First-principles data

- RbCu2TaSe4 (Ama2): r2SCAN refractive index for light polarized along the a axis 2.303, refractive index for light polarized along the b axis 2.235, index of refraction for c-polarized light 2.457
- monoclinic Ba₃SrN₂F₂ (Cm): r2SCAN refractive index with the optical electric field at polar angle 84° from the z-axis and azimuthal angle 0° from the x-axis 2.052, refractive index for light polarized along the b axis 2.267, refractive index with the optical electric field at polar angle 6° from the z-axis and azimuthal angle 180° from the x-axis 2.282
- tetragonal ZnBeTe₂ (P4̄m2): r2SCAN n (E ⊥ c) 2.707, index of refraction for c-polarized light 2.723
- monoclinic MgGeF₄ (C2): r2SCAN and r2SCAN+rVV10 refractive index with the optical electric field at polar angle 77° from the z-axis and azimuthal angle 0° from the x-axis 1.532, refractive index with the optical electric field at polar angle 13° from the z-axis and azimuthal angle 180° from the x-axis 1.542, refractive index for light polarized along the b axis 1.580